We ran DFT-HSE06 on a vacant oxygen site in C-type yttrium(III) oxide (charge -1, spin 1/2, about C1 symmetry, nucleus: Y with 5 O at 2.25 to 2.37 Å, with the most spin) (remark: hardly checked against measurements for such a metal; the orbital term is left out, and may be large; the isotropic part lacks core polarization) and found that its smallest-magnitude principal value of the ⁸⁹Y hyperfine tensor is -19.4 MHz, its intermediate-magnitude principal value of the ⁸⁹Y hyperfine tensor is -26.8 MHz and its ⁸⁹Y hyperfine A-tensor eigenvalue of largest magnitude is -34.5 MHz.